First-principles data

Task: estimate the r2SCAN result for CoMn3 (space group Cmcm, No. 63).
Answer: energy of the cheapest swap of two unlike atoms 0.27 eV

Task: estimate the r²SCAN+rVV10 result for LaCu (space group Pnma).
Answer: net moment 0.0 μB/atom

Task: estimate the r2SCAN result for In8Ni7Nd4 (space group Cmmm, No. 65).
Answer: energy of formation -0.4 eV/atom

Q: What does the study of doping limits (r²SCAN, against HSE06's band edges) give for Sn2CaO5 (space group Cmcm, No. 63)?
A: The n-type doping limit below the conduction-band bottom is -1.08 eV, the p-type doping limit above the valence-band top is 1.95 eV and the lower doping limit is -1.08 eV.